InP, O replacing P, charge state +1 by HSE06 hybrid DFT => O–In distance to the 4 nearest In neighbors 2.37 Å, radial force constant kr between O and each of its 4 nearest In neighbours 0.3 eV/Å²